First-principles data

formula	system	theory	result
second transition state in the aqueous cleavage of the Si-N bond of SiH(NH2)2-NHSiH3 (a cluster model of hydrogen-rich nitride or polysilazane) by HF with H3O⁺	3 further explicit waters, etchant at 1 mol/L, its parts already together, associative path; at this point: Si-O forms	B3LYP-D4/C-PCM	d(Si–N) for the bond to the leaving group 1.724 Å; magnitude of the imaginary wavenumber 79 cm-1; Si-O distance (forming bond) 2.986 Å; ∠(forming bond, bond to LG) 172 deg
the third intermediate in the aqueous cleavage of the Si-N bond of Si(NH2)2-NH in the ring Si(NH2)2NH(SiH2NH)2 (a cluster model of silicon nitride) by OH⁻	3 further explicit waters, etchant at 1 mol/L, associative path; at this point: adduct	B3LYP-D4/C-PCM	d(Si–N) for the bond to the leaving group 1.951 Å; silicon–oxygen distance in the new bond 1.660 Å; angle between the newly formed bond and the leaving-group bond 93 deg
gaseous Si(NH2)(OMe)2⁺	singlet, cation of: amidodimethoxosilicon	ωB97X-D3(BJ)	internuclear separation R(Si–N) 1.640 Å; Si–O distance (center to ligand) 1.561 Å; smallest nitrogen–silicon–oxygen angle 117 deg; max. bond angle N-Si-O 123 deg; O-Si-O bond angle 120 deg
aqueous Si(NH2)3-NHCH3	before any attack on the bond shown by the dash	B3LYP-D4/C-PCM	d(Si–N) for the bond to the leaving group 1.722 Å
reactant complex of the gas-phase ligand exchange SiH3N(CH3)2 + Zn(C2H5)2 → SiH3CH2CH3 + Zn(N(CH3)2)(C2H5)	spin-zero state	ωB97X-D3(BJ)	scissile Si–N bond distance 1.76 Å; Mayer bond order (MBO) of the Si–N bond cleaved during the reaction 0.95; scissile Zn–C bond distance 1.98 Å; Mayer bond order (MBO) of the Zn–C bond cleaved during the reaction 0.96; r_Si–C (bond formed during the reaction) 3.46 Å; Mayer bond order of the Si–C bond formed in the reaction 0.03
the second intermediate in the aqueous cleavage of the Si-N bond of Si(NH2)3-NH2 (a cluster model of silicon nitride) by NH2O⁻	3 further explicit waters, etchant at 1 mol/L, associative path; at this point: adduct	B3LYP-D4/C-PCM	d(Si–N) for the bond to the leaving group 2.043 Å; silicon–oxygen distance in the new bond 1.776 Å; angle between the newly formed bond and the leaving-group bond 175 deg
third intermediate in the aqueous cleavage of the Si-N bond of Si(NH2)2(OH)-NHSiH3 (a cluster model of silicon nitride) by F⁻ with NH4⁺	3 further explicit waters, etchant at 1 mol/L, its parts already together, associative path; at this point: adduct	B3LYP-D4/C-PCM	d(Si–N) for the bond to the leaving group 1.745 Å; silicon–fluorine distance in the new bond 1.743 Å; angle between the newly formed bond and the leaving-group bond 90 deg
first intermediate in the aqueous cleavage of the Si-N bond of Si(NH2)2(OH)-NHSiH3 (a cluster model of silicon nitride) by F⁻ with NH4⁺	3 further explicit waters, etchant at 1 mol/L, its parts already together, associative path; at this point: adduct	B3LYP-D4/C-PCM	d(Si–N) for the bond to the leaving group 1.749 Å; silicon–fluorine distance in the new bond 1.811 Å; angle between the newly formed bond and the leaving-group bond 87 deg
TS2 for cleavage of the Si–N bond of the SiCN model cluster Si(CH3)(OH)2-NHSiH3 by HF in water	3 further explicit waters, etchant at 1 mol/L, associative path; at this point: Si-N breaks	B3LYP-D4/C-PCM	d(Si–N) for the bond to the leaving group 2.439 Å; magnitude of the imaginary wavenumber 148 cm-1
first transition state in the aqueous cleavage of the Si-N bond of Si(SiH3)(NH2)2-NHSiH3 (a cluster model of silicon-rich nitride) by F⁻	3 further explicit waters, etchant at 1 mol/L, associative path; at this point: Si-F forms	B3LYP-D4/C-PCM	d(Si–N) for the bond to the leaving group 1.763 Å; magnitude of the imaginary wavenumber 88 cm-1; Si-F distance (forming bond) 2.371 Å; ∠(forming bond, bond to LG) 177 deg
gaseous Si(NH2)(OMe)3⁺	doublet, cation of: aminotrimethoxysilane	ωB97X-D3(BJ)	internuclear separation R(Si–N) 1.840 Å; min. Si-O distance (centre to ligand) 1.589 Å; max. central atom-ligand distance d(Si-O) 1.597 Å; smallest nitrogen–silicon–oxygen angle 99 deg; max. bond angle N-Si-O 105 deg; smallest angle subtended at silicon by two bonded oxygen atoms 114 deg
the second intermediate in the aqueous cleavage of the Si-N bond of Si(NH2)3-NHSiF3 (a cluster model of silicon nitride) by HF	3 further explicit waters, etchant at 1 mol/L, associative path; at this point: adduct	B3LYP-D4/C-PCM	d(Si–N) for the bond to the leaving group 1.743 Å; silicon–fluorine distance in the new bond 1.724 Å; angle between the newly formed bond and the leaving-group bond 89 deg